## In4SbPBi2 in I-4
AM05 results
formation energy: -0.03 eV/atom

## Rb2AuCuSe2 in C2/m
PBEsol+D3(BJ) results
formation energy: -0.60 eV/atom

## Cs2HgTe2 in I4/mmm
PBEsol results
formation energy: -0.73 eV/atom

## CsScS2 in P6_3/mmc
PET-MAD-S 1.6 (machine-learned potential) results
formation energy: -2.01 eV/atom